DFT results

a free-standing (111) film of 5 cation layers cut from polar orthorhombic (Pca21) ZrO2 (polar axis c, with 2 × (OH⁻ added on the positive face and H⁺ added on the negative face) per 46 Å² cell) was studied in r2SCAN+rVV10 (remark: not checked against measurements; sensitive to the arrangement of H; the k-mesh can miss a band edge), where its ionization energy at the positive polar face equals 5.80 eV, its IE of the P⁻ face equals 5.78 eV, its E$_{vac}$ − E$_{CBM}$ at the positive polar face equals 1.56 eV, its electron affinity (negative polarization face) equals 1.55 eV and its calculated energy band gap (counting any surface states) equals 4.23 eV. Within r2SCAN, an In atom (bonded to 6 O; 3.53 Å from the defect) at interstitial H (charge +1; as a hydroxyl; nearest metals Ga at 2.5 Å, Ga at 2.6 Å, In at 2.9 Å, In at 3.3 Å and Zn at 3.5 Å) in amorphous InGaZnO_x (In/Ga/Zn molar ratio 1/3/2) (remark: such values missed their lab check, which had only other elements; a learned potential made the glass) is found to have a nuclear quadrupole interaction constant C_Q(¹¹⁵In) of 232 MHz and an asymmetry parameter of the nuclear quadrupole interaction of 0.72.